Computed values

With vdW-DF3-opt1, we obtain for NbW2 in C2/m, No. 12 a cell volume per atom of 16 Å3/atom.